LDA+U run on DyHBr2 [P6_3/mmc] finished: theoretical E_g = 0.00 eV
GW (G₀W₀@r²SCAN) run on Zn2MgPBr3 [Pm], fixed CdZn2PBr3 cell finished: theoretical E_g = 3.49 eV
hybrid DFT (HSE06) run on Al2BAs3 [P3m1], biaxially strained by +3% in the (0001) plane, cell otherwise fixed finished: theoretical E_g = 0.92 eV
optB88-vdW run on ordered Pd4Te0.5S0.5 [P-4] finished: theoretical E_g = 0.00 eV
DD-RSH-CAM run on RhLiCs2Cl6 [P-3m1] finished: theoretical E_g = 5.99 eV
r²SCAN0 run on Zn3CdSSe2Te [P1] finished: theoretical E_g = 2.93 eV
optB88-vdW run on GaAg2BS4 [I-4] finished: theoretical E_g = 1.57 eV
r²SCAN0 run on Al3PSb2 [P3m1], at 1.5 GPa finished: theoretical E_g = 1.98 eV
hybrid DFT (HSE06) run on HfTiPd6Zn4 [I4/mmm] finished: theoretical E_g = 0.00 eV
r²SCAN+rVV10 run on ordered Ti2Mo0.5W0.5C2 [Pm], biaxial ε_∥ = +0.75%, (001) plane finished: theoretical E_g = 0.00 eV
DFT (r2SCAN) run on In2Al5Sb7 [R3m], on the lattice of In2Ga5Sb7 finished: theoretical E_g = 0.99 eV
HSE06+D3(BJ) run on Te2O3F2 [P-1], -1% biaxial strain in the (001) plane finished: theoretical E_g = 4.76 eV
hybrid DFT (HSE06) run on Sr2ScO3Cl [P4/nmm] finished: theoretical E_g = 5.48 eV
hybrid DFT (HSE06) run on TaAgF6 [R-3m] finished: theoretical E_g = 5.71 eV
hybrid DFT (HSE06) run on Lu2BaO4 [Cmcm] finished: theoretical E_g = 4.39 eV
hybrid DFT (HSE06) run on ZnCu2SiO4 [C2/m] finished: theoretical E_g = 2.64 eV